Calculations on Ca3Co(SeO3)4 (space group I4_1/a, tetragonal) with r2SCAN+U yield a mean Bader charge (Ca) of 1.67 e, a mean Bader charge (Co) of 1.38 e, a mean Bader charge (Se) of 2.03 e and a mean Bader charge (O) of -1.21 e. With DFT-r2SCAN, we obtain for Y2Ni6B (space group Fm-3m, cubic) a permittivity at 633 nm (ε1) of 2.2 and a permittivity at 633 nm (ε2) of 24. Calculations on C4H17N2O12P3Zn2 (space group Pc, monoclinic) with r2SCAN+rVV10 yield a gap slope with pressure of 92.8 meV/GPa, a calculated gap slope with log volume of -3.19 eV, a calculated least direct gap slope with log volume of -3.32 eV and a hydrostatic bulk modulus of 34.4 GPa. With r2SCAN+U, we obtain for K3MgNi2F9 (space group P-3m1, trigonal) an energy above hull of 2 meV/atom and a density of 3.71 g/cm³. Calculations on Co8N (space group Fm-3m, cubic) with DFT-r2SCAN yield a shear modulus of 100 GPa, a Young's modulus of 261 GPa, a Poisson ratio of 0.30, a density of 8.75 g/cm³, a hydrostatic bulk modulus of 221 GPa and a universal anisotropy index of 0.29. With DFT-r2SCAN, we obtain for NbWB3 (space group Cmcm) a unscreened plasma energy of free electrons of 5.75 eV, a least unscreened plasma energy over polarisations of 4.01 eV, a plasmonic quality −ε1/ε2 at 633 nm of 0.60, a sunlight absorbed by an opaque piece of 31 %, a daylight through a 10 nm film of 20 % and a width of hyperbolic range of 0.00 eV. Calculations on TlHgIF2 (space group P2_1/m, monoclinic) with DFT-HSE06 yield a calculated band gap of 2.2 eV. Calculations on FeRu2(CO)6Cl6·2H2O (space group P2_1/c, monoclinic) with r2SCAN+U+rVV10 yield an energy of formation of -1.0 eV per atom. Calculations on Zr2Pt2In (space group P4_2/mnm, tetragonal) with DFT-r2SCAN yield an interband ε2 (0.5 eV) of 51, an interband ε2 (0.75 eV) of 43, an interband ε2 (1 eV) of 38, an interband ε2 (1.25 eV) of 34, an interband ε2 (1.5 eV) of 26 and an interband ε2 (2 eV) of 22. Calculations on SrLaPd2Sb2 (space group P-3m1, trigonal) with r2SCAN+rVV10 yield an energy of formation of -1.1 eV per atom. With r2SCAN+rVV10, we obtain for PtCrTe4 (space group P2/m) a bulk modulus of 47 GPa. Calculations on BaCaCoN2 (space group C2/m, monoclinic) with DFT-r2SCAN yield an energy above hull of 55 meV/atom, a cohesive energy of 4.35 eV/atom and a density of 4.60 g/cm³.